First-principles data

With PBE0-D3(BJ)//ωB97X-D3(BJ), we obtain for the gas-phase ion-pair formation e⁻ + WCl5(SMe) → WCl5⁻ + SMe⁺ + e⁻ (remark: not checked against measurements) a thermodynamic energy threshold E_thr at 0 K of 7.27 eV.
Calculations on the gas-phase dissociative electron attachment e⁻ + ScCl2(OiPr) → ScCl2 + OiPr⁻ with B2GP-PLYP-D3(BJ)//ωB97X-D3(BJ) (remark: not checked against measurements) yield a thermodynamic energy threshold E_thr at 0 K of 3.63 eV.
With ωB97M-V//ωB97X-D3(BJ), we obtain for the gas-phase ion-pair formation e⁻ + SbH2(vinyl) → SbH2⁻ + C2H3⁺ + e⁻ (remark: not checked against measurements) a thermodynamic energy threshold E_thr at 0 K of 9.86 eV.
With CCSD(T)//ωB97X-D3(BJ), we obtain for the gas-phase electron-impact dissociative ionization Al(PH₃) + e⁻ → PH₃⁺ + Al + 2e⁻ (remark: not checked against measurements) a thermodynamic energy threshold E_thr at 0 K of 10.07 eV.